Computed values

BiIn3Pt4Sr2 (P-4m2, #115) by r²SCAN => density 10.4 g/cm³
C16H12CoN2O6 (P21/c, #14) by r²SCAN+rVV10 => electron mass within layers 6.2 m_e, electron density of states mass 3.1 m_e, effective density of conduction states at 300 K 1.4e+20 per cm³, distance to the next conduction band of its spin 0.01 eV, distance to the conduction bottom of the other spin 0.24 eV, hole mass 13 m_e
Ta4CoB (P4/mcc) by r²SCAN => states at the Fermi level 0.65 per eV per atom
Zr3Cd3AgF20 (P63/m, #176) by r²SCAN => electron mass (along c) 0.37 m_e
MoCrO4 (Cmmm, #65) by r²SCAN+U => field gradient Vzz (Cr) -2.39 ×10²¹ V/m², field gradient's asymmetry (Cr) 0.85, quadrupole coupling size (Cr) 8.66 MHz, highest NQR line (Cr) 4.82 MHz, field gradient Vzz (Mo) -3.26 ×10²¹ V/m², field gradient's asymmetry (Mo) 0.54
lautarite Ca(IO3)2 (P21/c) by r²SCAN => field gradient Vzz (Ca) -2.46 ×10²¹ V/m², field gradient's asymmetry (Ca) 0.72, quadrupole coupling size (Ca) 2.43 MHz, highest NQR line (Ca) 0.492 MHz
W4Nb (C2/m, #12) by r²SCAN => absorption of a small sphere in water (400 to 700 nm) 11 μm²/μm³, absorption of a small sphere in water (700 to 1350 nm) 4.2 μm²/μm³
V2AmRb3O8 (P-3m1, #164) by HSE => computed least direct gap 3.21 eV
Zn2Cu2Ni3 (C2/m, #12) by r²SCAN => volume 11.4 Å³/atom
IrRuZr6 (I4/mmm, #139) by r²SCAN => reflectance (450 nm) 55 %, reflectance (550 nm) 58 %, reflectance (633 nm) 58 %, reflectance (650 nm) 58 %
Mn3OF5 (P-1) by r²SCAN+U => electrons per atom (filled shells, Mn 3d) 5.0, band centre from the Fermi level (filled shells, Mn 3d) -3.42 eV, electrons per atom (filled shells, O 2p) 5.1, band centre from the Fermi level (filled shells, O 2p) -3.66 eV, electrons per atom (filled shells, F 2p) 5.7, band centre from the Fermi level (filled shells, F 2p) -5.68 eV
PuFeSrO6 (P-31c, #163) by r²SCAN+U => nearest neighbours (Pu–O) 2.00 Å, nearest neighbours (Fe–O) 2.03 Å, nearest neighbours (Sr–O) 2.53 Å
Li4UPu3Se8 (R-3m) by r²SCAN => volume 24.5 Å³/atom
PdBaTe (P-6m2, #187) by r²SCAN+rVV10 => bulk over shear modulus 2.04, longitudinal sound speed 3.66 km/s, transverse sound speed 2.00 km/s, mean sound speed 2.23 km/s, Debye temperature 216 K, minimum lattice thermal conductivity 0.45 W/(m K)
CrCo3Mg2S8 (R-3m, #166) by r²SCAN => formation energy -0.87 eV/atom
SnAuBiTe3 (P21/m, #11), tin-119 Mössbauer spectra by r²SCAN+rVV10 => isomer shift against CaSnO3 or SnO2 (Sn) 3.57 mm/s, quadrupole splitting (Sn) -0.52 mm/s, field gradient Vzz (Sn) 5.87 ×10²¹ V/m², field gradient's asymmetry (Sn) 0.62
InMgBr3 (Pnma, #62) by r²SCAN+rVV10 shifted to the HSE06 gap => computed onset above band gap 0.43 eV, onset of direct absorption at 10 per μm 3.73 eV, direct absorption at 589 nm 0.00 per μm, efficiency of an ideal solar cell 0.5 μm thick by direct absorption 5.0 %
InHg2TlF8 (P-1, #2) by r²SCAN => nearest neighbours (In–F) 2.05 Å, nearest neighbours (Hg–F) 2.12 Å, nearest neighbours (Tl–F) 2.65 Å
MgPdAgGa (F-43m) by r²SCAN => mean Bader charge (Mg) 1.61 e, mean Bader charge (Pd) -1.11 e, mean Bader charge (Ag) -0.64 e, mean Bader charge (Ga) 0.14 e
TbNaS2 (R-3m, #166) by r²SCAN => shear modulus 33.2 GPa, Young's modulus 81.3 GPa, Poisson ratio 0.22, density 4.47 g/cm³, hydrostatic bulk modulus 47.8 GPa, universal anisotropy index 0.40
SnCo2Zr6 (Immm, #71) by r²SCAN => electrons per atom (filled shells, Sn 5p) 3.1, band centre from the Fermi level (filled shells, Sn 5p) -2.99 eV
Al4In3AgBa2 (P-4m2, #115) by r²SCAN => field gradient Vzz (Ba) -3.14 ×10²¹ V/m², field gradient's asymmetry (Ba) 0.85, quadrupole coupling size (Ba) 17.9 MHz, highest NQR line (Ba) 9.97 MHz, field gradient Vzz (Ag) -4.22 ×10²¹ V/m², field gradient's asymmetry (Ag) 0.00
Na3Ca2TaS6 (C2/m) by r²SCAN shifted to the HSE06 gap => computed onset above band gap 0.31 eV, onset of direct absorption at 10 per μm 2.86 eV, direct absorption at 589 nm 0.00 per μm, efficiency of an ideal solar cell 0.5 μm thick by direct absorption 7.9 %
FeSr3N3 (Cmcm, #63) by r²SCAN shifted to the HSE06 gap => computed onset above band gap 0.03 eV, onset of direct absorption at 10 per μm 1.70 eV, direct absorption at 589 nm 12 per μm, efficiency of an ideal solar cell 0.5 μm thick by direct absorption 32.7 %
C8H24Cl4N2Pb (Cmc21, #36) by HSE => computed least direct gap 4.05 eV, computed band gap with spin-orbit coupling 3.04 eV, computed least direct gap with spin-orbit coupling 3.05 eV
C2H5O3Re (P21/c, #14) by r²SCAN+rVV10 shifted to the HSE06 gap => refractive index at long wavelengths 1.85, electronic permittivity 3.42, refractive index at 589 nm 1.89, birefringence at long wavelengths 0.091, birefringence at 589 nm 0.099, Abbe number 31
CsCl-type AuTm by r²SCAN => electrons per atom (filled shells, Tm 5d) 2.2, band centre from the Fermi level (filled shells, Tm 5d) -2.88 eV, electrons per atom (filled shells, Au 5d) 9.5, band centre from the Fermi level (filled shells, Au 5d) -5.21 eV
PdNi2Sc6 (Immm, #71) by r²SCAN => mean Bader basin volume (Sc) 14.9 Å³, mean Bader basin volume (Ni) 24.1 Å³, mean Bader basin volume (Pd) 35.8 Å³
Nb3V8Mo (P3m1) by r²SCAN => mean Bader charge (Nb) 0.46 e, mean Bader charge (V) -0.11 e, mean Bader charge (Mo) -0.54 e
Fe6Sc12Sb (Im-3, #204) by r²SCAN => states at the Fermi level 0.93 per eV per atom
TaTlSe3 (Pnma, #62) by r²SCAN+rVV10 => hole mass (along a) 0.93 m_e, hole mass (along b) 1.6 m_e, hole mass (along c) 3.6 m_e
Ca2TaVO6 (P-1) by r²SCAN+U => field gradient Vzz (Ca) -2.51 ×10²¹ V/m², field gradient's asymmetry (Ca) 0.41, quadrupole coupling size (Ca) 2.48 MHz, highest NQR line (Ca) 0.522 MHz, field gradient Vzz (Ta) -7.43 ×10²¹ V/m², field gradient's asymmetry (Ta) 0.22